Computed values

A neutral F vacancy (site 2 of 2) in Li2MnF6 (space group P42/mnm) (36-atom cell) was studied in PBEsol, where its mean outward shift of the defect site's first shell of neighbours equals 0.186 Å and its largest shift of a host atom equals 0.300 Å. Within PBEsol, Sn₃PtSe₈ (space group R3̄m) is found to have a volume of 26 Å³ per atom.